Calculated properties

Be6CdS7 (space group R3m); PBEsol; electron effective mass 0.40 electron masses
bromellite (BeO), +2% biaxial strain in the (10-10) plane; HSE06+BSE; binding energy of the lowest direct exciton 0.637 eV; energy of the lowest bright exciton 8.519 eV; refractive index at 589 nm with excitons 1.796; vs expt.: unstrained BeO (bromellite (wurtzite type), P63mc): refractive index 1.719 (at 589 nm); unstrained BeO (wurtzite, P63mc): exciton binding energy 175 meV
CdMgS5Zn3 (space group R3m), -2% biaxial strain in the (0001) plane; PBEsol; lowest optical phonon at the zone centre (negative if imaginary) 30.98 cm⁻¹; mean electronic relative permittivity 5.734; long-wavelength refractive index (mean over directions) 2.395; birefringence (extraordinary less ordinary index) 0.021
In3AlAs2Sb2 (space group P3m1), +1% uniaxial strain along [0001]; HSE06; calculated band gap 0.0 eV
AgAuCuSbTe4 (space group P222); HSE06; volume 27 Å³ per atom
AsFSe5 (space group P1); rVV10 (remark: doubtful); electron effective mass 0.63 electron masses
AsSb3Se2Te4 (space group R3m); r2SCAN+D3(BJ) (remark: doubtful: the gap is so narrow that the bands may be inverted); hole mass (harmonic mean over directions) 0.170 m_e
CuPd2V (space group I-4m2); MACE-MPA-0 (machine-learned potential); lowest optical phonon at the zone centre (negative if imaginary) 129.9 cm⁻¹
ZrNiCuZn (space group F-43m); r2SCAN+rVV10; volume 14 Å³ per atom
AgGaHg2Te4 (space group I-42m), +1.2% biaxial strain in the (001) plane; HSE06; calculated smallest direct gap 0.499 eV; energy relative to the unstrained cell 1.247 meV/atom; mean in-plane stress, positive in tension 0.525 GPa
PtTiZr2 (space group P4/mmm); LDA; elastic Debye temperature 293.1 K
Cd5S4Se (space group R3m), at 8 GPa; PBEsol (remark: without LO-TO splitting); highest zone-center phonon 339 cm⁻¹
BIr2LaZn2 (space group P4/mmm); PBEsol; volume 16 Å³ per atom
AlBAs2 (space group R3m), +1% biaxial strain in the (0001) plane; TPSS; energy relative to the unstrained cell 2.043 meV/atom; mean in-plane stress, positive in tension 1.752 GPa
Ru2VZn (space group P4/mmm), -0.5% uniaxial strain along [110]; r²SCAN; calculated band gap 0.0 eV
Cs2F6NaZn (space group Fm-3m); SevenNet-0 (machine-learned potential); formation energy -2.4 eV per atom
Br3CaSbSr2 (space group P4/mmm); r2SCAN+D4; mean electronic relative permittivity 4.366; long-wavelength refractive index (mean over directions) 2.090
Al2CuIr (space group Fm-3m); MACE-MPA-0 (machine-learned potential); shear modulus (Hill average) 40.80 GPa; Young's modulus (Hill average) 114.2 GPa; elastic constant C11 202.3 GPa; elastic constant C12 182.8 GPa; elastic constant C44 94.26 GPa; Poisson's ratio (Hill average) 0.399
GeHf (space group Cmcm); LDA (remark: doubtful); mean Fermi velocity 4.237 10⁵ m/s
BaSe3Zr (space group Cmmm); PBEsol (remark: doubtful: the gap is so narrow that the bands may be crossed or inverted); calculated smallest direct gap 0.108 eV
AlCoGe (space group P4/nmm); LDA; density of states within about 0.2 eV of the Fermi level 0.551 states/eV per atom; spin polarisation near the Fermi level 9.55 %; largest spin moment on one atom 0.371 μB
AlF6Fr2Na (space group Fm-3m); HSE06+BSE; binding energy of the lowest direct exciton 1.134 eV; refractive index at 589 nm with excitons 1.599
Au4Si (space group I-42m), -3% uniaxial strain along [110]; HSE06; density of states within about 0.2 eV of the Fermi level 0.094 states/eV per atom; energy relative to the unstrained cell 2.293 meV/atom; uniaxial stress, positive in tension -1.426 GPa
HgBeZn2S2Se2 (space group P2), +3% shear strain between [001] and [010]; DD-RSH-CAM; calculated smallest direct gap 2.477 eV